Computed values

At the ωB97X-D3(BJ) level, the gas-phase ligand exchange MoOCl3 + BH3 → MoH(O)Cl2 + BH2Cl shows a molar reaction entropy Δ_rS at T = 298 K and p = 1 bar of 12.8 J/(mol K) and a ZPE correction to ΔH_rxn of 2.3 kJ mol⁻¹. According to HISS, N on O's site in amorphous In-Zn oxide (In:Zn = 1:2) (remark: a learned potential made the glass; not checked against measurements, and a related check on crystals missed; a single hole may be bound too weakly) has a standard deviation over sites of the effective correlation energy U of 0.71 eV. According to r2SCAN on HSE06 geometries, the point defect Fe_{Hf} in ordered Hf0.5Zr0.5O2 (space group Pc) (polar orthorhombic phase, Hf and Zr in alternate (001) planes, charge 0, spin 3, about C1 symmetry, nucleus: O with 1 Fe at 2.07 Å, 1 Hf at 2.11 Å and 2 Zr at 2.13 to 2.25 Å, 2.07 Å from the atom with the most spin) (remark: a lower, rearranged state exists; in a test radical the isotropic part was over 25% off the all-electron value) has a ¹⁷O A_iso of -9.86 MHz and a ¹⁷O dipolar hyperfine coupling T (A∥ = a_iso + 2T) of -2.89 MHz. According to PBEsol + transition-state theory with r2SCAN vibrations, Mo vacancy in Mo5Si3 (space group I4/mcm) (remark: the same calculation in r2SCAN missed its lab check on diffusion in compounds; a lower path may exist) has a log₁₀(D_d / cm² s⁻¹) of the defect itself at 300 °C, perpendicular to the c axis of -39.4.